Calculated properties

Within PBE, tetragonal Ge1 Mo1 Pd1 (P4/nmm) (using the IrPdGe cell parameters) is found to have a density of states N(E) averaged over approximately E_F ± 0.2 eV of 0.823 states/eV per atom, a Drude ħω_p (rms average over x, y and z) of 5.063 eV, an ω_p (basal plane) of 5.528 eV, a c-axis Drude plasma frequency of 3.974 eV, a direction-averaged ρλ of 9.418 10⁻¹⁶ Ω m² and a ρλ figure of merit for basal-plane transport of 8.341 10⁻¹⁶ Ω m².
Within PBEsol, monoclinic Fe1 Ga13 (C2/m) is found to have an average first-shell bond length around the Ga site of 2.933 Å.